crystal, symmetry, system, method, remark, result
cubic AlAs, -, "defect pair of a substitutional carbon impurity at the arsenic site and a substitutional tellurium impurity at the arsenic site, charge 0, Cs symmetry, local vibrational mode: the 3rd highest of 13 found about its light atoms, mainly a stretch of Al-C", r²SCAN, further local modes may be missing, "harmonic vibrational frequency 607 cm-1; ω_harm (64-site cell, 1 k-point) 609 cm-1; harmonic vibrational wavenumber after ¹²C → ¹³C isotopic substitution of the defect's C 587 cm-1"
amorphous SiO2 with 4.1 OH per nm², -, "band of the Si-O stretch of OH bonded to Si (the lower in wavenumber of 2 such; one mode per cell) at the reacting site before the step O-H* + O-Hf(C5H5)(NMe2)2* → (O)2Hf(C5H5)(NMe2)* + HNMe2 (earlier: HfCp(NMe2)3 binds at O-H and loses NMe2 as HNMe2), 1.5 nm² cell", rev-vdW-DF2, "such values missed their lab check in r2SCAN+rVV10; one small patch, and a learned potential made the glass", harmonic frequency 895 cm-1
clean (110) surface of molybdenum, -, "band of the in-plane vibration of H bonded to three Mo (mixed with the up-and-down vibration of H bonded to three Mo; the lower in wavenumber of 2 such; one mode per cell) at the reacting site after the step AlHMe2 → AlMe2* + H*, slab model with a cell area of 1.1 nm²", r2SCAN+rVV10, such values missed their lab check in r2SCAN+rVV10; the product may have lower forms, harmonic frequency 679 cm-1; ω_harm (D in place of H) 484 cm-1
diamond-cubic Ge, Fd-3m, "Bi on Ge's site next to N on Ge's site, at the measured lattice, charge 0, C3v symmetry, local vibrational mode: the only one, 2-fold degenerate", GGA-PBEsol, -, "ω_harm (64-site cell, 1 k-point) 541 cm-1"
clean (0001) surface of ruthenium, -, "gain peak (mostly the umbrella of CH3 bonded to three Ru) in the infrared difference spectrum (after less before, reacting groups only, field normal to the surface, 20 cm-1 line width) of the step OMe* → O* + CH3* (earlier: OMe is adsorbed alone), slab model with a cell area of 1.0 nm²", r2SCAN+rVV10, such values missed their lab check in r2SCAN+rVV10; the product may have lower forms, harmonic frequency 1190 cm-1
"InGaZnO4 (amorphous, surface OH: 6.9 nm⁻²)", -, "band of the skeletal bend at Al bonded to C and three O (the lower in wavenumber of 2 such; 2 modes per cell) at the reacting site before the step O-AlMe(OiPr)* + H2O → O-Al(OH)(OiPr)* + CH4 (earlier: AlMe2(OiPr) monomer binds at O-H and loses Me as CH4), slab model with a cell area of 1.2 nm²", GGA-PBEsol, "such values missed their lab check in r2SCAN+rVV10; one small patch, and a learned potential made the glass", intensity-weighted centroid of the harmonic frequencies 419 cm-1
CuAu-I ordered In0.5Ga0.5As, "P-4m2, #115", "defect pair of a substitutional silicon impurity at the indium site and a gallium vacancy defect, In and Ga in alternate (001) planes (the real alloy is mostly random), charge -2, C1 symmetry, local vibrational mode: the 3rd highest of 3", RPBE at r2SCAN's lattice, -, "ω_harm (64-site cell, 1 k-point) 339 cm-1"
"hydroxylated monoclinic ZrO2(001), with 7.5 bridging OH per nm²", -, "band of the bend of OH bonded to two Zr (the 3rd highest in wavenumber of 4 such; 3 modes per cell) at the reacting site before the step O-H* + SiMe3(NMe2) → O-SiMe3* + HNMe2, 1.1 nm² cell", rev-vdW-DF2, "such values missed their lab check in r2SCAN+rVV10; less sure, as it couples to atoms that were held", intensity-weighted centroid of the harmonic frequencies 562 cm-1
hydroxyl-covered (0001) face of alpha-Al2O3 with 15.3 bridged OH groups/nm², -, "band of the symmetric C-H stretch of CH3 bonded to Al (2 modes per cell) at the reacting site after the step O-SiMe3* + AlMe3 → O-AlMe2* + SiMe4 (earlier: SiMe3(NMe2) binds at O-H and loses NMe2 as HNMe2), slab model with a cell area of 1.4 nm²", GGA-PBEsol, such values missed their lab check in r2SCAN+rVV10; the product may have lower forms, intensity-weighted centroid of the harmonic frequencies 2918 cm-1
"HfO2 (amorphous, surface OH: 6.7 nm⁻²)", -, "band of the bend of OH bonded to two Hf (the 5th highest in wavenumber of 7 such; 2 modes per cell) at the reacting site after the step O-HfCl3* + H2O → O-HfCl2(OH)* + HCl (earlier: HfCl4 binds at O-H and loses Cl as HCl), slab model with a cell area of 1.2 nm²", rev-vdW-DF2, "such values missed their lab check in r2SCAN+rVV10; one small patch, and a learned potential made the glass; the product may have lower forms", intensity-weighted centroid of the harmonic frequencies 739 cm-1
cubic Y2O3, -, "defect pair of a substitutional silicon impurity at the yttrium site and the oxygen self-interstitial, charge -1, C1 symmetry, local vibrational mode: the 3rd highest of 5 found about its light atoms, mainly a stretch of O-Si", HSE06 at r2SCAN's lattice, "its lab check passed, but had no case like this", harmonic vibrational frequency 877 cm-1
clean (111) surface of rhodium, -, "band of the scissor of NH2 bonded to two Rh (2 modes per cell) at the reacting site after the step N2H4 → NH2* + NH2* (N2H4 dissociates at its N-N bond), slab model with a cell area of 1.0 nm²", rev-vdW-DF2, such values missed their lab check in r2SCAN+rVV10; the product may have lower forms, intensity-weighted centroid of the harmonic frequencies 1475 cm-1
otherwise H-saturated Si(110) surface, -, "band of the Si-H stretch of SiH bonded to Ge and two Si (one mode per cell) at the reacting site after the step Br* + H* → HBr(g) (at two bonded surface atoms (Ge-Br and Ge-H)), slab model with a cell area of 1.3 nm²", GGA-PBEsol, the product may have lower forms, harmonic frequency 2061 cm-1
β-Si3N4(10-10) with 4.5 NH2 and 4.5 NH per nm², -, "band of the Si-N stretch of NH bonded to Hf and Si (mixed with the Si-N stretch of NH2 bonded to Si; one mode per cell) at the reacting site after the step N-H* + HfCl4 → N-HfCl3* + HCl, 1.3 nm² cell", GGA-PBEsol, such values missed their lab check in r2SCAN+rVV10; the product may have lower forms, harmonic frequency 868 cm-1
zincblende GaP, "F-43m, #216", "defect pair of a substitutional nitrogen impurity at the phosphorus site and a hydrogen interstitial defect, charge -1, C2v symmetry, local vibrational mode: the highest of 6, an asymmetric Ga-H-Ga stretch", HSE06 at r2SCAN's lattice, the cell may be too small, "ω_harm (64-site cell, 1 k-point) 1308 cm-1"
wurtzite AlN, P63mc, "Si on Al's site next to a vacancy of N, charge -1, Cs symmetry, local vibrational mode: the 2nd highest of 2, in a phonon gap", r²SCAN, "its lab check passed, but had no case like this", harmonic vibrational frequency 593 cm-1
H-passivated 4H-SiC(0001) with one H per top-layer Si atom, -, "band of the umbrella of CH3 bonded to N (mixed with the antisymmetric deformation of CH3 bonded to N; 6 modes per cell) at the reacting site after the step Si-H* + Hf(NMe2)4 → Si-Hf(NMe2)3* + HNMe2, slab model with a cell area of 1.0 nm²", rev-vdW-DF2, the product may have lower forms, intensity-weighted centroid of the harmonic frequencies 1403 cm-1
hexagonal GaN, -, "defect pair of a substitutional arsenic impurity at the nitrogen site and a substitutional boron impurity at the gallium site, charge 0, Cs symmetry, local vibrational mode: the 2nd highest of 5", RPBE at r2SCAN's lattice, may lie within the host's longitudinal optical band, harmonic vibrational frequency 770 cm-1
(2×1)-reconstructed Si0.75Ge0.25(001) surface terminated with hydrogen except at the reaction site, -, "band of the umbrella of SiH3 bonded to Si (2 modes per cell) at the reacting site after the step Si2H6(g) → SiH3* + SiH3* (at the two atoms of one dimer (bare Si and bare Si)), slab model with a cell area of 2.4 nm²", rev-vdW-DF2, the product may have lower forms, intensity-weighted centroid of the harmonic frequencies 829 cm-1
cuprite (Cu2O), -, "defect pair of a substitutional nitrogen impurity at the oxygen site and an oxygen vacancy defect, charge -1, Cs but nearly C3v symmetry, local vibrational mode: the 2nd highest of 3", RPBE at r2SCAN's lattice, "its lab check passed, but had no case like this; the structure may be metastable in r2SCAN", harmonic vibrational frequency 695 cm-1
"hydroxylated MgO(111), bridging OH density 13.1/nm²", -, "band of the C-H stretch of CH3 bonded to N (the highest in wavenumber of 3 such; 3 modes per cell) at the reacting site after the step O-H* + Hf(NMe2)4 → O-Hf(NMe2)3* + HNMe2, slab model with a cell area of 0.9 nm²", rev-vdW-DF2, such values missed their lab check in r2SCAN+rVV10; the product may have lower forms, intensity-weighted centroid of the harmonic frequencies 2992 cm-1
cubic InP, "F-43m, #216", "defect pair of a substitutional silicon impurity at the indium site and a hydrogen interstitial defect, charge 0, C3v symmetry, local vibrational mode: the highest of 7, mainly a stretch of Si-H", HSE06 at r2SCAN's lattice, -, "ω_harm (64-site cell, 1 k-point) 1907 cm-1"
HfZrO4, Pc, "Al on Zr's site next to C on O's site, polar orthorhombic phase, Hf and Zr in alternate (001) planes, charge +3, at a 3-fold site of O, C1 symmetry, local vibrational mode: the 2nd highest of 3, an asymmetric O-C-O stretch", RPBE at r2SCAN's lattice, "its lab check passed, but had no case like this", harmonic vibrational frequency 1240 cm-1
hexagonal La2O3, -, "substitutional nitrogen impurity at the oxygen site, charge +4, at a 4-fold site of O, C1 but nearly Cs symmetry, local vibrational mode: the 2nd highest of 3, an asymmetric O-N-O stretch", PBEsol at r2SCAN's lattice, "its lab check passed, but had no case like this", harmonic vibrational frequency 897 cm-1